hybrid DFT (HSE06) gives Mg3ZnSe4 (P-43m) a calculated minimum direct band gap of 3.25 eV. r2SCAN+rVV10 predicts that monoclinic CuBaCl3 (P2_1/c) has an average volume per atom of 25.5 Å^3/atom. DFT (r2SCAN) predicts that La4CO3 (Cmmm) has a phonon-limited resistivity at 300 K along the most conductive direction (r2SCAN) of 24.67 uOhm cm, a resistivity anisotropy ρ_max/ρ_min (r2SCAN) of 1.14, a phonon contribution to the resistivity at 77 K (Ziman formula, r2SCAN meta-GGA) of 2.94 uOhm cm, a r2SCAN phonon-limited TCR at 300 K of 0.395 % per K, an electron transport lifetime τ_tr at 300 K (Drude model, r2SCAN) of 8.3 fs and a r2SCAN plasma frequency of 4.72 eV. OFR2 gives CoNi4Be (P4/mmm) a ΔH_f of -0.15 eV per atom. DFT (r2SCAN) predicts that orthorhombic TiAl4La4SrO15 (Pmma) has a theoretical density of 6.23 g/cm^3, an energy relative to competing phases of 7 meV/atom and a cohesive energy (E_coh) of 6.74 eV per atom. DFT (r2SCAN) gives orthorhombic LaPbCsF6 (Imm2) a theoretical density of 5.79 g/cm^3, an energy relative to competing phases of 46 meV/atom and a cohesive energy (E_coh) of 4.88 eV per atom. r2SCAN+rVV10 gives luzonite Ga3AlAs4 (P-43m) an average volume per atom of 22.6 Å^3/atom. Meep, on r2SCAN gives PuIr3B2 (P6/mmm) an image contrast of the mask's dense lines of 97.4 % and a mask-induced best-focus difference between two pitches of 5.8 nm. r2SCAN+rVV10 gives rhombohedral In2KSe2 (R-3m) an average volume per atom of 32.1 Å^3/atom. DFT (r2SCAN) predicts that the orthorhombic Zr6ON2 (010) surface (Pnnm) has a γ_surf of 2.37 J/m^2. r2SCAN+rVV10, for the best-conducting or the mean polarisation gives orthorhombic Cu5As2 (Ibam) (remark: above a zero of ε1 at 1.57 eV that is too damped to count) a lowest plasmon energy (best-conducting or mean polarization) of 16.95 eV. DFT (r2SCAN) gives tetragonal MoSi2 an electrical resistivity of a square nanowire 8 nm wide at 300 K (r2SCAN, with any SOC correction) of 26.6 uOhm cm, a Drude momentum relaxation time of electrons at 300 K in r2SCAN, with any spin-orbit coupling correction included of 63.0 fs, an electrical resistivity due to phonon scattering at 77 K in the Ziman approximation, using r2SCAN with any correction for spin-orbit interaction of 1.03 uOhm cm, a r2SCAN plasma frequency of 2.31 eV, a phonon-limited TCR at 300 K (r2SCAN, including any SOC correction) of 0.433 % per K and a resistivity along the most resistive direction divided by that along the least resistive (r²SCAN, any spin-orbit correction included) of 1.44.